* NaTaO3/Pb0.5Ba0.5TiO3 heterojunction grown on Pb0.5Ba0.5TiO3(001): a dielectric-dependent hybrid + spin-orbit coupling ΔE_v (NaTaO3 relative to Pb0.5Ba0.5TiO3) -1.01 eV, theoretical bandgap of NaTaO₃ 4.14 eV, theoretical bandgap of Pb0.5Ba0.5TiO3 2.55 eV